Computed values

According to PBEsol+SOC, LaNiO4 in P-1 (ε_[001] = -1%, uniaxial) has a calculated band gap of 0.0 eV.

According to GW (G₀W₀@PBE), rock salt barium telluride (+1.5% isotropic strain within the (110) plane) has a calculated band gap of 2.5 eV.

At the DFT-LDA level, WCl6 in R-3 (at 8 GPa) shows a calculated band gap of 0.9 eV.

At the DD-r²SCANH level, Cs3FBr2 in P-3m1 shows a calculated band gap of 7.4 eV.

According to DFT (PBEsol), TiCuZnAl in Pmmm has a calculated band gap of 0.0 eV.

According to r²SCAN+D4, Ga6PAs2Sb3 in P3m1 (constrained to the In6PAs2Sb3 lattice) has a calculated band gap of 0.0 eV.

According to DFT (PBEsol), Co5Pd in P-3m1 (at 5 GPa) has a calculated band gap of 0.0 eV.

According to evGW0@PBEsol, ZnGa2SiN4 in I-42m has a calculated band gap of 4.2 eV.